MoSn3S4Se4 in P3m1 by SCAN+rVV10 (remark: doubtful: it includes the strain energy of another functional's geometry) -> formation energy -0.37 eV per atom
CdNiLa2O6 in R-3, at the lattice parameters of La2NiZnO6 by LDA -> mean electron effective mass 2.22 electron masses
Mg2BeCd3Te6 in P3m1 by r2SCAN -> hole mass (harmonic mean over directions) 0.346 m_e
GdCuO2 in R-3m by r2SCAN -> volume 16.0 Å³ per atom